reaction Ni(CO)4* → Ni(CO)3* + CO* on Al/Ni-terminated NiAl(110) precovered with 5.3 CH3 per nm², supercell area of 0.94 nm² by RPBE//rev-vdW-DF2 (remark: the layer rearranges into a lower form than its reference; counts from the reactant's rearranged layer; the top may be too high, as its layer is in a higher form than the reactant's; the reactant is unbound in this method, so this means little) => intrinsic activation energy of the surface step, from the adsorbed reactant 1.33 eV
the reaction RuCl2(CO)2* → RuCl2(CO)* + CO* on Ru(0001) precovered with 5.9 Cl per nm², 1.02 nm² cell by optB88-vdW//rev-vdW-DF2 (remark: the same calculation in rev-vdW-DF2 missed its lab check on clean surfaces' barriers; the barrier may be too high, as the path starts above the reactants' lowest state; the saddle has no imaginary mode on a rigid slab; the barrier may be too low, as DFT didn't follow the whole path; an earlier saddle may be higher) => intrinsic activation energy of the surface step, from the adsorbed reactant 1.18 eV, change in apparent activation energy relative to the clean surface, both measured from the gas phase 2.90 eV
the reaction CCCHCHCHCHCHO* → CHCHCHCHCHCC* + O* on Cu(111) by optB88-vdW//rev-vdW-DF2 (remark: the same calculation in rev-vdW-DF2 missed its lab check) => intrinsic activation energy of the surface step, from the adsorbed reactant 1.66 eV
CH$_{3}$CH* → CH$_{2}$CH* + H* on the Si-terminated NiSi$_{2}$(111) surface by optB88-vdW//rev-vdW-DF2 (remark: the same calculation in rev-vdW-DF2 missed its lab check) => intrinsic activation energy of the surface step, from the adsorbed reactant 0.60 eV
CH$_{3}$CHCHC(CH$_{3}$)O* → CH$_{3}$CCHC(CH$_{3}$)O* + H* on the Si-terminated CoSi$_{2}$(111) surface by optB88-vdW//rev-vdW-DF2 (remark: the same calculation in rev-vdW-DF2 missed its lab check) => intrinsic activation energy of the surface step, from the adsorbed reactant 0.54 eV, TS energy vs. gas-phase reactant -1.06 eV
F-transfer step from adsorbed CFO to the Co(0001) surface, CFO* → CO* + F* by optB88-vdW//rev-vdW-DF2 (remark: the same calculation in rev-vdW-DF2 missed its lab check) => intrinsic activation energy of the surface step, from the adsorbed reactant 0.23 eV
Al(CH$_{3}$)Cl$_{2}$* dissociation to Al(CH$_{3}$)Cl* + Cl* on the Al$_{3}$Sc(111) surface exposing both Al and Sc by RPBE//rev-vdW-DF2 => intrinsic activation energy of the surface step, from the adsorbed reactant 0.09 eV, TS energy vs. gas-phase reactant -0.69 eV
CH$_{3}$NH$_{2}$* dissociation to CH$_{3}$NH* + H* on the IrAl(110) surface exposing both Al and Ir by rev-vdW-DF2 (remark: this method missed its lab check) => intrinsic activation energy of the surface step, from the adsorbed reactant 1.02 eV, TS energy vs. gas-phase reactant -0.12 eV
CH$_{2}$(ads) → CH(ads) + H(ads) on Ir(111) with a preadsorbed CH density of 7.8 nm⁻², supercell area of 1.03 nm² by RPBE//rev-vdW-DF2 => intrinsic activation energy of the surface step, from the adsorbed reactant 0.33 eV, activation barrier for the back reaction starting from separately adsorbed products 0.47 eV
reaction Rh(cod)(Cp)* → Rh(cod)* + (Cp)* on Rh(111) precovered with 5.1 H per nm², 1.57 nm² cell, cod: 1,5-cyclooctadiene by rev-vdW-DF2 (remark: this method missed its lab check on clean surfaces' barriers; the path may rise further; only an estimate, as no saddle converged) => intrinsic activation energy of the surface step, from the adsorbed reactant 0.56 eV
the reaction Si(CH3)2(OC(CH3)(CHC(CH3)(O)))* → acac* + Si(CH3)2* on Mo(110), acac: acetylacetonate by r2SCAN+rVV10//rev-vdW-DF2 (remark: the same calculation in rev-vdW-DF2 missed its lab check) => intrinsic activation energy of the surface step, from the adsorbed reactant 0.15 eV
the reaction RuCl2(CO)3* → RuCl2(CO)2* + CO* on Ru/Si-terminated CsCl-type RuSi(110) by r2SCAN+rVV10//rev-vdW-DF2 (remark: the same calculation in rev-vdW-DF2 missed its lab check) => intrinsic activation energy of the surface step, from the adsorbed reactant 0.48 eV, TS energy vs. gas-phase reactant -2.89 eV